BaSrAu2Sn2 intermetallic in Imm2 by GGA-PBEsol → volume 28.9 Å^3/atom
thallium scandium oxide TlScO2 in Ima2 by SevenNet-l3i5+D3(BJ) (machine-learned potential) → volume 18.2 Å^3/atom
Fe5Sb4 in I4/m by GGA-PBEsol → volume 17.1 Å^3/atom
YFe2AsP in Fmm2 by HISS+SOC → volume 14.1 Å^3/atom
A15 W3Si in Pm-3n by MS2 → volume 14.5 Å^3/atom
calcium yttrium oxide CaY2O4 in Cmcm by r²SCAN → volume 14.1 Å^3/atom
GeTe2 in I-42d by GGA-PBEsol → volume 31.4 Å^3/atom
Sr2CaCu3O6 in C2/m by HSE → volume 12.7 Å^3/atom
Ta3TeSe5 in Cm by rVV10 → volume 23.7 Å^3/atom
Al3Ga5C6 in Pm by GGA-PBEsol (remark: doubtful: two programs disagree under PBEsol) → volume 11.9 Å^3/atom
Ba2Te2Se3S in Amm2 by GGA-PBEsol → volume 29.7 Å^3/atom
Ba2SrB2O6 in C2/m by HSE → volume 14.8 Å^3/atom